Computed values

Within MACE-MPA-0+D3(BJ) (machine-learned potential), ordered Sn₀.₂Si₀.₈C (R3m) (under biaxial strain of +1.5% in the (0001) plane) is found to have an energy relative to the unstrained cell of 7.361 meV/atom and a mean in-plane stress, positive in tension of 6.670 GPa. Fe₇Co (C2/m) (uniaxial [001] strain of +3%) was studied in MACE-MPA-0 (machine-learned potential), where its energy relative to the unstrained cell equals 10.07 meV/atom and its uniaxial stress, positive in tension equals 8.899 GPa. ordered Si₀.₅Sn₀.₅ (Fmmm) (under biaxial strain of -3.6% in the (010) plane) was studied in GFN1-xTB (tight binding) (remark: doubtful: it relaxed to a cell whose proportions differ from the given one's by over 8%), where its energy relative to the unstrained cell equals 20.96 meV/atom and its mean in-plane stress, positive in tension equals -3.648 GPa. Within PBEsol, zirconium silicon sulfide (ZrSiS) (P4/nmm) (under biaxial strain of +1.2% in the (001) plane) is found to have an energy relative to the unstrained cell of 4.230 meV/atom and a mean in-plane stress, positive in tension of 3.598 GPa. ordered KTa₀.₅Nb₀.₅O₃ (R3m) (biaxially strained by -4.5% in the (11-20) plane, cell otherwise fixed) was studied in LDA, where its energy relative to the unstrained cell equals 91.41 meV/atom and its mean in-plane stress, positive in tension equals -28.80 GPa. cubic double perovskite strontium magnesium tungstate (under biaxial strain of +1.2% in the (001) plane) was studied in r²SCAN, where its energy relative to the unstrained cell equals 2.884 meV/atom and its mean in-plane stress, positive in tension equals 3.307 GPa. CsH2SbO4 (P21) (-1.5% biaxial strain in the (001) plane) was studied in MACE-MPA-0 (machine-learned potential), where its energy relative to the unstrained cell equals 1.163 meV/atom and its mean in-plane stress, positive in tension equals -0.684 GPa. Within r²SCAN, KAg₃Se₂ (C2/m) (under biaxial strain of +1.5% in the (010) plane) is found to have an energy relative to the unstrained cell of 1.713 meV/atom and a mean in-plane stress, positive in tension of 0.791 GPa. ordered GeS₀.₂₅Se₀.₅Te₀.₂₅ (Pm) (uniaxial [100] strain of +2.4%) was studied in rev-vdW-DF2, where its energy relative to the unstrained cell equals 0.799 meV/atom and its uniaxial stress, positive in tension equals 0.460 GPa. Ge₇Si₅ (Cm) (biaxially strained by -3.6% in the (001) plane, cell otherwise fixed) was studied in PBEsol (remark: doubtful), where its energy relative to the unstrained cell equals 37.45 meV/atom. Within MACE-MPA-0+D3(BJ) (machine-learned potential), BaTiO₂S (Pmm2) (under biaxial strain of -2.4% in the (010) plane) is found to have an energy relative to the unstrained cell of 12.17 meV/atom and a mean in-plane stress, positive in tension of -4.925 GPa. Within MACE-MPA-0 (machine-learned potential), TiCoCu2 (Pmmm) (-0.75% uniaxial strain along [100]) is found to have an energy relative to the unstrained cell of 0.224 meV/atom and a uniaxial stress, positive in tension of -0.762 GPa.